{"formula": "uncovered (110) face of tungsten", "case": "surface W atom (bonded to 10 W, and to O of the adsorbate; level with the adsorbate-free surface's top heavy atom) beside the adsorbed product of the step MoO2Cl2 → MoO2Cl* + Cl*, coverage 0.88 per nm²", "xc": "r2SCAN on r2SCAN+rVV10 geometries", "remark": "the product may have lower forms", "Bader charge on W in the ground state [e]": 0.19, "Bader atomic charge q(W) in the core-hole final state, hole charge counted [e]": -0.38}